PBEsol run on ruthenium cluster (n = 5) on a bare TiN(100) substrate, most stable cluster geometry obtained, surface reaction not included (remark: the same calculation in r2SCAN+rVV10 missed its lab check) finished: binding energy per atom relative to isolated adatoms (positive = bound) = 1.29 eV, adatom detachment energy (one atom, final state an isolated adatom) = 2.08 eV, E/atom above the bulk metal = 1.93 eV, cluster binding energy per atom with respect to atoms in vacuum (> 0 if bound) = 5.84 eV, reaction energy for dissociation into adsorbed fragments of 3 and 2 atoms = 2.75 eV
PBEsol run on Au_5 on bare Si(100)-p(2×2) with tilted (buckled) dimers, most stable cluster geometry obtained, surface reaction not included (remark: the same calculation in r2SCAN+rVV10 missed its lab check; may include a change of the surface itself) finished: binding energy per atom relative to isolated adatoms (positive = bound) = 0.19 eV
r2SCAN+rVV10 run on Cu_6 cluster on low-cristobalite SiO2(101) with 4.9 single silanol groups per square nanometre, most stable cluster geometry obtained, surface reaction not included (remark: this method missed its lab check) finished: binding energy per atom relative to isolated adatoms (positive = bound) = 1.72 eV, E/atom above the bulk metal = 1.74 eV, cluster binding energy per atom with respect to atoms in vacuum (> 0 if bound) = 2.40 eV, reaction energy for dissociation into adsorbed fragments of 4 and 2 atoms = 2.29 eV, reaction energy for dissociation into adsorbed fragments of 3 and 3 atoms = 2.98 eV
r2SCAN+rVV10 run on adsorbed copper cluster of 6 atoms on clean distorted cubic TaN(100), most stable cluster geometry obtained, surface reaction not included (remark: this method missed its lab check; the slab's magnetism may be an artefact; a soft, vacancy-free slab, unlike the real crystal) finished: binding energy per atom relative to isolated adatoms (positive = bound) = 0.86 eV, adatom detachment energy (one atom, final state an isolated adatom) = 1.32 eV, E/atom above the bulk metal = 0.88 eV, cluster binding energy per atom with respect to atoms in vacuum (> 0 if bound) = 3.25 eV, reaction energy for dissociation into adsorbed fragments of 4 and 2 atoms = 1.22 eV, reaction energy for dissociation into adsorbed fragments of 3 and 3 atoms = 1.38 eV
r2SCAN+rVV10 run on 4-atom Au cluster on the bare m-HfO2(-111) surface, most stable cluster geometry obtained, surface reaction not included (remark: this method missed its lab check; the flat form isn't level) finished: binding energy per atom relative to isolated adatoms (positive = bound) = 1.18 eV, adatom detachment energy (one atom, final state an isolated adatom) = 2.03 eV, E/atom above the bulk metal = 1.15 eV, cluster binding energy per atom with respect to atoms in vacuum (> 0 if bound) = 2.67 eV, reaction energy for dissociation into adsorbed fragments of 2 and 2 atoms = 0.53 eV
r2SCAN+rVV10 run on In_5 cluster adsorbed on W(110), most stable cluster geometry obtained, surface reaction not included (remark: this method missed its lab check) finished: binding energy per atom relative to isolated adatoms (positive = bound) = 0.24 eV, adatom detachment energy (one atom, final state an isolated adatom) = 0.30 eV, cluster binding energy per atom with respect to atoms in vacuum (> 0 if bound) = 3.58 eV, reaction energy for dissociation into adsorbed fragments of 3 and 2 atoms = 0.48 eV
RPBE run on Rh_2 cluster on the clean W-terminated WC(0001) surface, most stable cluster geometry obtained, surface reaction not included (remark: the same calculation in r2SCAN+rVV10 missed its lab check) finished: binding energy per atom relative to isolated adatoms (positive = bound) = 0.01 eV, adatom detachment energy (one atom, final state an isolated adatom) = 0.03 eV, E/atom above the bulk metal = -0.36 eV, cluster binding energy per atom with respect to atoms in vacuum (> 0 if bound) = 5.35 eV
HSE06+D3(BJ)//r2SCAN+rVV10 run on 6-atom rhodium cluster supported on β-Si3N4(10-10) bearing 4.5 NH2 and 4.5 NH per square nanometre, most stable cluster geometry obtained, surface reaction not included (remark: the same calculation in r2SCAN+rVV10 missed its lab check; an atom lies within the surface) finished: binding energy per atom relative to isolated adatoms (positive = bound) = 1.13 eV, cluster binding energy per atom with respect to atoms in vacuum (> 0 if bound) = 3.05 eV, reaction energy for dissociation into adsorbed fragments of 4 and 2 atoms = 2.78 eV
RPBE run on a 2-atom Mo cluster on bare NiSi(010), in the setting Pnma, whose b is the shortest axis, lowest form found, including any reaction with the surface (remark: the same calculation in r2SCAN+rVV10 missed its lab check; may include a change of the surface itself; it reacts with the surface, and a lower structure may well be missing; the thin slab distorts; the surface is metastable, as it has a lower form) finished: binding energy per atom relative to isolated adatoms (positive = bound) = 0.20 eV, E/atom above the bulk metal = 0.48 eV, cluster binding energy per atom with respect to atoms in vacuum (> 0 if bound) = 5.18 eV
PBEsol run on iridium cluster (n = 2) on a bare alpha-phase Al2O3(0001) substrate, most stable cluster geometry obtained, surface reaction not included (remark: the same calculation in r2SCAN+rVV10 missed its lab check; the flat form isn't level) finished: binding energy per atom relative to isolated adatoms (positive = bound) = 1.77 eV, adatom detachment energy (one atom, final state an isolated adatom) = 3.53 eV, E/atom above the bulk metal = 4.09 eV, cluster binding energy per atom with respect to atoms in vacuum (> 0 if bound) = 4.29 eV
r2SCAN+rVV10 run on Ta_n cluster (n = 5) adsorbed on a 1T-phase HfS2 monolayer, most stable cluster geometry obtained, surface reaction not included (remark: this method missed its lab check; the program warned about an electronic state) finished: binding energy per atom relative to isolated adatoms (positive = bound) = 0.66 eV, E/atom above the bulk metal = 2.46 eV, cluster binding energy per atom with respect to atoms in vacuum (> 0 if bound) = 5.84 eV
HSE06+D3(BJ)//r2SCAN+rVV10 run on supported Al_4 cluster on a single layer of WSe2, most stable cluster geometry obtained, surface reaction not included (remark: the same calculation in r2SCAN+rVV10 missed its lab check; the program warned about an electronic state) finished: binding energy per atom relative to isolated adatoms (positive = bound) = 0.93 eV
PBEsol run on Ta_3 cluster adsorbed on Cu(111), most stable cluster geometry obtained, surface reaction not included (remark: the same calculation in r2SCAN+rVV10 missed its lab check; rests on an intact structure that is metastable against reacting with the surface) finished: binding energy per atom relative to isolated adatoms (positive = bound) = 2.00 eV, adatom detachment energy (one atom, final state an isolated adatom) = 3.38 eV, E/atom above the bulk metal = 2.35 eV, cluster binding energy per atom with respect to atoms in vacuum (> 0 if bound) = 6.58 eV
r2SCAN+rVV10 run on 2-atom Ru cluster on bare bixbyite In2O3(111), energetically lowest form found, including reactive binding to the surface (remark: this method missed its lab check; it reacts with the surface, and a lower structure may well be missing) finished: binding energy per atom relative to isolated adatoms (positive = bound) = 0.37 eV, E/atom above the bulk metal = 2.65 eV, cluster binding energy per atom with respect to atoms in vacuum (> 0 if bound) = 4.02 eV
PBEsol run on a 2-atom Ir cluster on monolayer MoTe2, lowest form found, unreacted with the surface (remark: the same calculation in r2SCAN+rVV10 missed its lab check; rests on an intact structure that is metastable against reacting with the surface) finished: binding energy per atom relative to isolated adatoms (positive = bound) = 0.25 eV, adatom detachment energy (one atom, final state an isolated adatom) = 0.50 eV, E/atom above the bulk metal = 3.87 eV, cluster binding energy per atom with respect to atoms in vacuum (> 0 if bound) = 4.51 eV
HSE06+D3(BJ)//r2SCAN+rVV10 run on 4-atom Ta cluster on a single sheet of h-BN, most stable cluster geometry obtained, surface reaction not included (remark: the same calculation in r2SCAN+rVV10 missed its lab check) finished: binding energy per atom relative to isolated adatoms (positive = bound) = 3.68 eV, cluster binding energy per atom with respect to atoms in vacuum (> 0 if bound) = 4.31 eV, reaction energy for dissociation into adsorbed fragments of 2 and 2 atoms = 6.58 eV
RPBE run on Co_3 cluster adsorbed on Pt(111), most stable cluster geometry obtained, surface reaction not included (remark: the same calculation in r2SCAN+rVV10 missed its lab check) finished: binding energy per atom relative to isolated adatoms (positive = bound) = 0.24 eV, adatom detachment energy (one atom, final state an isolated adatom) = 0.62 eV, E/atom above the bulk metal = 0.69 eV, cluster binding energy per atom with respect to atoms in vacuum (> 0 if bound) = 3.66 eV
RPBE run on cluster of 3 Ir atoms on Mo(110) precovered with 0.5 ML of O at threefold sites in a (2×1) pattern, energetically lowest form found, including reactive binding to the surface (remark: the same calculation in r2SCAN+rVV10 missed its lab check; may include a change of the surface itself; it reacts with the surface, and a lower structure may well be missing) finished: binding energy per atom relative to isolated adatoms (positive = bound) = 0.98 eV, E/atom above the bulk metal = 0.56 eV, cluster binding energy per atom with respect to atoms in vacuum (> 0 if bound) = 5.97 eV
PBEsol run on a 3-atom Al cluster on a free monolayer of MoS2, with one top S in 16 missing, lowest form found, unreacted with the surface (remark: the same calculation in r2SCAN+rVV10 missed its lab check; each separated part has a vacancy of its own; a much lower form may have been missed; a cluster changed between flat and heaped in this method; the flat form isn't level) finished: binding energy per atom relative to isolated adatoms (positive = bound) = 0.17 eV, adatom detachment energy (one atom, final state an isolated adatom) = -0.09 eV
r2SCAN+rVV10 run on supported Ru_5 cluster on a single layer of WS2, most stable cluster geometry obtained, surface reaction not included (remark: this method missed its lab check) finished: binding energy per atom relative to isolated adatoms (positive = bound) = 1.32 eV, adatom detachment energy (one atom, final state an isolated adatom) = 1.85 eV, E/atom above the bulk metal = 2.83 eV, cluster binding energy per atom with respect to atoms in vacuum (> 0 if bound) = 3.84 eV
RPBE run on Pd_5 adsorbed on the (2×2) O(hcp)/Ru(0001) surface at 0.25 ML O coverage, most stable cluster geometry obtained, surface reaction not included (remark: the same calculation in r2SCAN+rVV10 missed its lab check; a larger cell may hold a lower, longer shape; rests on an intact structure that is metastable against reacting with the surface) finished: binding energy per atom relative to isolated adatoms (positive = bound) = 0.08 eV, adatom detachment energy (one atom, final state an isolated adatom) = 0.19 eV, cluster binding energy per atom with respect to atoms in vacuum (> 0 if bound) = 2.71 eV, reaction energy for dissociation into adsorbed fragments of 3 and 2 atoms = 0.35 eV
r2SCAN+rVV10 run on a 5-atom Mo cluster on bare RuAl(110), lowest form found, unreacted with the surface (remark: this method missed its lab check; the program warned about an electronic state; the slab's magnetism may be an artefact) finished: binding energy per atom relative to isolated adatoms (positive = bound) = 0.39 eV, adatom detachment energy (one atom, final state an isolated adatom) = 0.68 eV, E/atom above the bulk metal = 1.07 eV, cluster binding energy per atom with respect to atoms in vacuum (> 0 if bound) = 4.91 eV, reaction energy for dissociation into adsorbed fragments of 3 and 2 atoms = 1.16 eV
PBEsol run on molybdenum cluster (n = 5) on a bare RuO2(110) substrate, most stable cluster geometry obtained, surface reaction not included (remark: the same calculation in r2SCAN+rVV10 missed its lab check; includes a change of the slab's own moment; a larger cell may hold a lower, longer shape; rests on an intact structure that is metastable against reacting with the surface; the slab's magnetism may be an artefact) finished: binding energy per atom relative to isolated adatoms (positive = bound) = 0.94 eV, adatom detachment energy (one atom, final state an isolated adatom) = 1.53 eV
r2SCAN+rVV10 run on 3-atom Al nanocluster on adsorbate-free beta-Mo2N(001), most stable cluster geometry obtained, surface reaction not included (remark: this method missed its lab check; the slab's magnetism may be an artefact) finished: binding energy per atom relative to isolated adatoms (positive = bound) = 0.21 eV, adatom detachment energy (one atom, final state an isolated adatom) = 0.49 eV, E/atom above the bulk metal = -0.54 eV, cluster binding energy per atom with respect to atoms in vacuum (> 0 if bound) = 4.28 eV